With N12, we obtain for W2SiGe [P2/m] an atomic volume of 14.9 Å³ per atom. With vdW-DF-cx, we obtain for tetragonal TaSb₂ [#129] an enthalpy of formation of 0.17 eV/atom. With r²SCAN, we obtain for tetragonal YPd₃P [#107] a lowest zone-center optical phonon frequency (negative if imaginary) of 104.9 cm-1. Calculations on rhombohedral CsK₂InCl₆ [#146] (+1% biaxial strain in the (0001) plane) with HSE yield a calculated smallest direct gap of 5.365 eV. Calculations on orthorhombic SrCuZn₂Sn [#44] (on the lattice of SrAuZn2Sn) with GGA-PBEsol yield a bulk resistivity at room temperature of 22.3 micro-ohm cm. With r2SCAN+D3(BJ), we obtain for HfSnS4 [P3m1] an atomic volume of 22.7 Å³ per atom. Calculations on BeOsPb [I4mm] with MACE-MPA-0 (machine-learned potential) (remark: without LO-TO splitting) yield a highest Γ-point phonon frequency of 419 cm-1. With r2SCAN+SOC, we obtain for monoclinic SrPb₅Te₆ [#12] an atomic volume of 35.4 Å³ per atom. Calculations on cubic ZrRuFeGe [#216] with r²SCAN yield a hole effective mass (harmonic mean over directions) of 0.209 m₀. With GGA-PBEsol, we obtain for monoclinic Hf₂ZrPtS₈ [#12] a θD from elastic constants of 250.7 K. Calculations on tetragonal MgScTa [#107] with HSE yield a calculated VBM–CBM gap of 0.00 eV. Calculations on tetragonal NbCoGa₂ [#123] (-1% uniaxial strain along [100]) with r²SCAN yield a lowest zone-center optical phonon frequency (negative if imaginary) of 114.9 cm-1. Experiment gives NiAl (CsCl structure, Pm-3m) a band gap of 0 eV (metallic, no gap). With BEEF-vdW, we obtain for NiAl [Pmmn] a calculated VBM–CBM gap of 0.00 eV. With GGA-PBEsol, we obtain for monoclinic LaLu₃N₂Se₂F₂ [#8] an atomic volume of 18.5 Å³ per atom. Calculations on monoclinic RbKTl₂Br₂Cl₂ [#10] with HSE yield an avg. distance from Cl to its 6 NNs of 3.336 Å and an avg. distance from Br to its 6 NNs of 3.336 Å. With r²SCAN, we obtain for monoclinic ZrSn₂Se₆ [#12] (remark: doubtful: it includes the strain energy of another functional's geometry) an enthalpy of formation of -0.76 eV/atom. Calculations on Ti3In [Pm-3n] with r²SCAN yield a D_calc of 5.968 g/cm³, an average nearest-neighbor distance of 2.697 Å, a lattice parameter a of 5.239 Å and an average distance from the In site to its 12 nearest neighbors of 2.929 Å. Calculations on tetragonal TaAgPtZn [#119] with HSE (remark: doubtful: it relaxed to a cell whose proportions differ from the given one's by over 8%) yield a θD from elastic constants of 197.3 K. With BEEF-vdW, we obtain for Mg2ScSn [P4/mmm] a lowest zone-center optical phonon frequency (negative if imaginary) of 141.9 cm-1. With HISS, we obtain for MnOs2Al3 [Cmmm] a magnetization M of 0.00 μB per atom. Calculations on monoclinic Cs₂AuCuSe₂ [#12] with r2SCAN+D3(BJ)-ATM yield a lowest zone-center optical phonon frequency (negative if imaginary) of 23.30 cm-1, an orientationally averaged electronic relative permittivity εr,∞ of 4.342 and a polarization-averaged long-wavelength refractive index of 2.084. Calculations on tetragonal In₂Ga₂AlSb₅ [#119] with r²SCAN yield a hole effective mass (harmonic mean over directions) of 0.069 m₀, a GH of 28.19 GPa, a polycrystalline Young's modulus (Hill) of 71.06 GPa, an elastic stiffness constant C11 of 91.98 GPa and an elastic stiffness constant C12 of 19.20 GPa. With HSE12s, we obtain for Mn3Pb [P63/mmc] an atomic volume of 21.4 Å³ per atom. Calculations on Ca6SnSe2S6 [Fm-3m] with HSE yield a calculated smallest direct gap of 2.138 eV.